Computed values

PBEsol predicts that LiKO [R3m] has a ΔHf of -1.34 eV/atom. LDA predicts that Ir2Ag5 [C2/m] (remark: doubtful: it includes the strain energy of another functional's geometry) has a ΔHf of 0.37 eV/atom.